Computed values

NbMo$_4$Pt$_2$Cu [No. 115], neutral antisite Mo on the Nb sublattice, relative to the pure elements, supercell of 32 atoms | PET-OMat-S (machine-learned potential) | E$_{form}$ 0.6 eV
ThTl$_2$F$_6$ [No. 189], neutral Tl self-interstitial, relative to the pure elements, supercell of 27 atoms | DFT-r2SCAN (remark: doubtful: the cell, or its vacuum, may be too small for this result) | E$_{form}$ 1.9 eV
TiNbAlN [No. 187], neutral Al vacancy (next to 6 Al and 6 Nb), relative to the pure elements, supercell of 32 atoms | DFT-PBEsol | E$_{form}$ 3.1 eV
Sb$_{10}$Se$_3$ [No. 166], neutral Sb vacancy (site 3 of 5), antimony-rich, 52 atoms/cell | PET-OMat-S (machine-learned potential) (remark: doubtful: it includes the strain energy of another functional's geometry) | E$_{form}$ 1.4 eV
NbCo$_2$Al$_3$ [No. 123], neutral Co vacancy, relative to the pure elements, supercell of 24 atoms | DFT-PBEsol | E$_{form}$ 1.3 eV
Mo$_4$Cr [No. 87], neutral antisite Mo on the Cr sublattice, molybdenum-rich, 25 atoms/cell | DFT-HSE06 (remark: doubtful: it includes the strain energy of another functional's geometry) | E$_{form}$ 0.1 eV
CsRb2Ag3As2 [R-3m], neutral As vacancy, 32-atom cell, from the pure elements | DFT-r2SCAN (remark: doubtful) | E$_{form}$ 3.0 eV
MgCd$_3$S$_3$Se [No. 156], neutral S vacancy (site 1 of 3), relative to the pure elements, supercell of 32 atoms | DFT-HSE06 (remark: doubtful: it includes the strain energy of another functional's geometry) | E$_{form}$ 3.9 eV
CuF$_3$ [No. 204], neutral Cu self-interstitial, fluorine-rich, 32 atoms/cell | TM (remark: doubtful: it includes the strain energy of another functional's geometry) | E$_{form}$ 2.6 eV
Hf$_4$ZnInC$_2$ [No. 187], neutral Hf vacancy (site 2 of 2), relative to the pure elements, supercell of 32 atoms | DFT-r2SCAN | E$_{form}$ 4.8 eV
La$_4$Te$_7$ [No. 35], neutral La vacancy, lanthanum-rich, 33 atoms/cell | r2SCAN+D3(BJ)-ATM (remark: doubtful: it includes the strain energy of another functional's geometry) | E$_{form}$ 5.4 eV
Zr$_4$PtCu [No. 123], neutral antisite Pt on the Zr sublattice (14-fold site), relative to the pure elements, supercell of 24 atoms | SevenNet-0 (machine-learned potential) | E$_{form}$ -0.4 eV
Pt$_7$PdGe$_2$Si$_6$ [No. 6], neutral Pt vacancy (site 3 of 7), relative to the pure elements, supercell of 32 atoms | optB88-vdW (remark: doubtful: it includes the strain energy of another functional's geometry) | E$_{form}$ 0.7 eV
HfTiPtS$_6$ [No. 156], neutral antisite S on the Pt sublattice, relative to the pure elements, supercell of 36 atoms | DFT (LDA) (remark: doubtful: it includes the strain energy of another functional's geometry) | E$_{form}$ 2.2 eV
CuAlSeTe [No. 24], neutral Se vacancy, relative to the pure elements, supercell of 32 atoms | DFT-r2SCAN | E$_{form}$ 3.4 eV
In$_2$Al$_5$Sb$_7$ [No. 44], neutral antisite Al on the In sublattice, relative to the pure elements, supercell of 28 atoms | DFT-r2SCAN (remark: doubtful: it includes the strain energy of another functional's geometry) | E$_{form}$ -0.1 eV
CuTiO3 [P-1], neutral Ti-on-Cu antisite, 30-atom cell, from the pure elements | DFT-PBEsol (remark: doubtful) | E$_{form}$ -6.5 eV
Pb$_2$SeTe [No. 25], neutral Te self-interstitial, relative to the pure elements, supercell of 32 atoms | r2SCAN+SOC (remark: doubtful: it includes the strain energy of another functional's geometry) | E$_{form}$ 1.4 eV
Hf$_3$TaNb$_3$C$_7$ [No. 8], neutral C vacancy (site 5 of 7), relative to the pure elements, supercell of 42 atoms | DFT (LDA) (remark: doubtful: it includes the strain energy of another functional's geometry) | E$_{form}$ 0.7 eV
GaAl$_6$N$_3$P$_4$ [No. 160], neutral Al vacancy (site 5 of 6), relative to the pure elements, supercell of 42 atoms | DFT-r2SCAN | E$_{form}$ 3.5 eV
Cs$_2$ZrO$_3$ [No. 63], neutral O vacancy (6-fold site), relative to the pure elements, supercell of 36 atoms | DFT-PBEsol | E$_{form}$ 6.2 eV
ZrI$_4$ [No. 15], neutral Zr vacancy, zirconium-rich, 40 atoms/cell | PET-OMat-S+D3(BJ) (machine-learned potential) | E$_{form}$ 5.5 eV
Hf$_4$CN$_3$ [No. 123], neutral antisite N on the C sublattice, relative to the pure elements, supercell of 32 atoms | DFT-r2SCAN | E$_{form}$ -1.3 eV
Sc$_{10}$Sn$_3$Sb$_3$ [No. 189], neutral Sb vacancy, relative to the pure elements, supercell of 32 atoms | PET-OMat-S (machine-learned potential) | E$_{form}$ 3.7 eV
ScNiGa$_5$ [No. 123], neutral Ni vacancy, relative to the pure elements, supercell of 28 atoms | DFT-r2SCAN | E$_{form}$ 1.6 eV
Y3SeS2 [P-3m1], neutral N interstitial, 24-atom cell, from the pure elements | DFT-HSE06 (remark: doubtful: it includes the strain energy of another functional's geometry) | E$_{form}$ -0.8 eV
CdZn$_2$O$_3$ [No. 4], neutral O self-interstitial, relative to the pure elements, supercell of 24 atoms | DFT (LDA) | E$_{form}$ 1.0 eV
Mg6VFeO8 [P4/mmm], neutral Mg vacancy (site 1 of 3), 32-atom cell, from the pure elements | optB86b-vdW (remark: doubtful: it includes the strain energy of another functional's geometry) | E$_{form}$ 2.3 eV
ScZrTi$_2$P$_2$ [No. 107], neutral Ti self-interstitial, relative to the pure elements, supercell of 30 atoms | r2SCAN+D3(BJ) | E$_{form}$ 5.6 eV
Zr$_3$SiO$_8$ [No. 121], neutral Zr vacancy (8-fold site), relative to the pure elements, supercell of 24 atoms | OFR2 (remark: doubtful: it includes the strain energy of another functional's geometry) | E$_{form}$ 16.8 eV
PtSbAs [No. 198], neutral antisite Pt on the As sublattice, relative to the pure elements, supercell of 48 atoms | DFT-PBEsol | E$_{form}$ 1.8 eV
Au5Cu7 [C2/m], neutral Cu vacancy (site 4 of 4), 36-atom cell, Au-rich | DFT-PBEsol | E$_{form}$ 0.8 eV